We ran HSE06 hybrid DFT on the H–Mg complex (Hᵢ–Mg_Hf) in ZrHfO₄ in Pc (alloy with ordered site occupancy) (remark: shallow levels aren't counted) and found that its q_min (most negative stable charge) is -3 e.
We ran r2SCAN with HSE06 band edges on C replacing O in NdB₃O₆ in C2/c (Wyckoff site 8f, x = 0.1, y = 0.31, z = 0.99) (remark: further charges may be stable) and found that its unpaired electron number in the q = +4 state is 0.00, its unpaired electron number in the q = +2 state is 0.00, its unpaired electron number in the q = +1 state is 1, its unpaired electron number in the q = 0 state is 0.00, its unpaired electron number in the q = -1 state is 1 and its unpaired electron number in the q = -2 state is 0.00.
When a neutral Ta monovacancy in TaZr₄N₄ in I4/m (Ta-rich limit) is calculated with r2SCAN meta-GGA, the formation energy E_f is 2.44 eV.
We ran r2SCAN with HSE06 band edges on a B monovacancy in LiB₁₃C₂ in Imma (4e position (0, 0.25, 0.86), grown under conditions most conducive to this defect) (remark: further charges may be stable) and found that its E_f(q = +1, E_F = E_VBM) is 1.53 eV, its E_f(q = 0, E_F = E_VBM) is 2.18 eV and its E_f(q = -1, E_F = E_VBM) is 3.21 eV.
We ran r2SCAN meta-GGA on the (010) surface of MgNb3O8 in Cm (ending in half a plane of MgNb3O8 over MgNb3O8, from the bulk band edges) and found that its E_vac − E_VBM is 3.80 eV.
When the (101̄0) facet of PdMgY in P6̄2m (outermost layer Y, subsurface Pd) is calculated with r2SCAN meta-GGA, the half the trace of the surface stress tensor (tensile positive) is 0.6 N/m.
We ran HSE06 hybrid DFT on Ca on La's site in SrLaMgTaO6 in Pc and found that its ε(-/+) − E_v is 0.83 eV and its E_c − ε(-/+) is 4.97 eV.
When the (100) facet of NiFeO₅P in Pnma (outermost layer O, subsurface FeO₂P, from the bulk band edges) is calculated with r2SCAN+U, the electron affinity is 5.97 eV.
When the (100) surface of Co2NbSn in Fm-3m (ending in NbSn over 2 Co and, on the other side, ending in 2 Co over NbSn) is calculated with r2SCAN meta-GGA, the average surface energy is 2.16 J m-2 and the half the trace of the mean surface stress tensor (tensile positive) is 3.0 N/m.
We ran r2SCAN with HSE06 band edges on a H interstitial defect in ZnCd₄S₅ in R3m (Δμ at the growth limit of lowest defect ΔH_f) and found that its E_f(q = +1, E_F = E_VBM) is 0.16 eV and its E_f(q = -1, E_F = E_VBM) is 3.75 eV.
We ran r2SCAN meta-GGA on the (011̄5) facet of Ru₃Zr₂Sb₂ in R3m (outermost layer Sb, subsurface Ru) and found that its work function is 4.15 eV.
When the (101̄1) facet of hexagonal InFeO₃ (outermost layer a half layer of O, subsurface a half layer of FeO, a half layer of In, a half layer of FeO, a half layer of O and In) is calculated with r2SCAN+U, the occupied surface-state energy relative to the VBM is 0.54 eV, the energy of the lowest unoccupied surface state below the CBM is 0.83 eV and the half the trace of the surface stress tensor (tensile positive) is 1.0 N/m.
We ran r2SCAN with HSE06 band edges on YAl3N4 in Cm (remark: only lower bounds) and found that its p-type limit of E_F − E_V is 0.94 eV and its n-type pinning energy below the conduction band minimum is -0.29 eV.
We ran r2SCAN meta-GGA on the (001) facet of InCuAgF₆ in C2/c (outermost layer a half layer of Ag, subsurface F) and found that its half the trace of the surface stress tensor (tensile positive) is -0.3 N/m.
When a self-trapped electron in Ag2InAlSe4 in I-4 is calculated with r2SCAN+rVV10 (remark: no self-trapped carrier was found), the E_trap is 0.00 eV.
We ran HSE06 hybrid DFT on the (100) surface of K2PO3F in Pnma (ending in K over F, from the bulk band edges) and found that its E_vac − E_VBM is 5.63 eV.
When an isolated Si solute atom in Ta₂Ge in Pnma is calculated with r2SCAN meta-GGA (remark: it replaces Ge; with a chemical potential of -0.87 eV for the replaced atom), the ΔH_sol (elemental solute reference) is -1.47 eV.
We ran r2SCAN meta-GGA on the (001) facet of syngenite K₂Ca(SO₄)₂·H₂O (outermost layer O, subsurface O and S, from the bulk band edges) and found that its electron affinity is 0.81 eV.
We ran r2SCAN+rVV10 on a neutral Bi monovacancy in InBiS in C2/m (Bi-rich limit) and found that its formation energy E_f is 1.47 eV.
We ran HSE06 hybrid DFT on C on O's site in Y2Si2O7 in P21/m (site 2e at 0.99 0.25 0.34) (remark: further charges may be stable) and found that its ε(2-/-) − E_v is 4.33 eV and its E_c − ε(2-/-) is 2.74 eV.
We ran r2SCAN meta-GGA on the (100) facet of Nb₃P in P4₂/n (outermost layer Nb, subsurface P) and found that its half the trace of the surface stress tensor (tensile positive) is 1.9 N/m.
When the (001) surface of La4Pd3Ga in Pmm2 (ending in La over Pd, Pd, La and La and, on the other side, ending in La over Pd) is calculated with r2SCAN meta-GGA, the average surface energy is 0.70 J m-2 and the half the trace of the mean surface stress tensor (tensile positive) is 1.3 N/m.
When the (001) surface of SrPt2S4 in P21/m (ending in half a plane of Sr2S2 over S, from the bulk band edges) is calculated with r2SCAN meta-GGA, the E_vac − E_VBM is 3.66 eV.
When the (101) facet of AgSc₃N in I4/mcm (outermost layer Sc, subsurface ScAg and, on the other side, outermost layer N, subsurface Sc) is calculated with r2SCAN meta-GGA, the average surface energy is 1.90 J m-2 and the half the trace of the mean surface stress tensor (tensile positive) is -0.4 N/m.
When Sc vacancy in BiScO4 in Cmmm (in equilibrium with the phases into which the crystal would decompose) is calculated with r2SCAN with HSE06 band edges, the midgap formation energy is 4.80 eV.
We ran r2SCAN with HSE06 band edges on N replacing O in BaZn₃V₂O₁₀H₂ in R3̄m (6c site (0, 0, 0.21), most favorable growth conditions for this defect) (remark: By its imaginary polar vibration the perfect crystal would distort at 0 K, and these numbers are for the undistorted form) and found that its E_f(q = 0, E_F = E_VBM) is 3.48 eV and its E_f(q = -1, E_F = E_VBM) is 5.18 eV.
When the (110) facet of NbTa₁₂O₃₃ in C2 (outermost layer a half layer of O, subsurface O and, on the other side, outermost layer a half layer of O, subsurface 2 O and O) is calculated with r2SCAN meta-GGA, the average surface energy is 0.93 J m-2 and the half the trace of the mean surface stress tensor (tensile positive) is 3.1 N/m.
We ran r2SCAN meta-GGA on a neutral Si monovacancy in FeLaSi₂ in Cmcm (Si-rich growth conditions, 4c site at fractional coordinates (0, 0.46, 0.25)) and found that its formation energy before geometry optimization is 0.98 eV and its change in total magnetic moment is 0.2 Bohr magnetons.
When the (101) facet of Cs₂TeO₄ in Pnma (outermost layer 2 O, subsurface Cs) is calculated with r2SCAN meta-GGA, the occupied surface-state energy relative to the VBM is 0.51 eV and the half the trace of the surface stress tensor (tensile positive) is 0.0 N/m.
We ran r2SCAN meta-GGA on a chemically disordered alloy of ScₓZr₁₋ₓNi₂Sn (x = 0.25) in Fm3̄m and found that its mixing energy per atom (ΔE_mix) is -0.7 meV/atom, its interaction parameter of mixing Ω_mix is -0.015 eV per shared site, its mass per unit volume is 8.57 g/cm3 and its departure of the cell volume from Vegard's law (positive if larger) is 0.2 %.
When the (010) facet of Ga₂PdMg₂ in C2/m (outermost layer Ga2PdMg2, subsurface Ga2PdMg2) is calculated with r2SCAN meta-GGA, the work function is 4.19 eV.
When Ga₄Au₂YCa in Amm2 is calculated with r2SCAN meta-GGA, the ΔE_f is -0.68 eV/atom.